DFT results

Within r2SCAN+rVV10, CdPd2Te6 [#61] is found to have a total magnetic moment per atom of 0.00 μ_B/atom.